Simulation summary

Formula & Space group & Method & Separation of the two highest valence bands in the VBM spin channel [eV] \\
\hline
La$_{3}$Ti$_{3}$O$_{8}$Se$_{2}$ & #11 & r²SCAN+U & 0.21 \\